Simulation summary

[DFT-PBEsol] amorphous SiO₂ with a surface OH density of 4.1 nm⁻², band of the antisymmetric deformation of CH3 bonded to Si (4 modes per cell) at the reacting site after the step O-H* + SiMe3(OMe) → O-SiMe2(OMe)* + CH4, A_cell = 1.5 nm² (remark: not checked against measurements; one small patch, and a learned potential made the glass; the product may have lower forms; rough, from few k-points): IR band intensity per simulation cell (sum over both field directions parallel to the surface) = 12 km/mol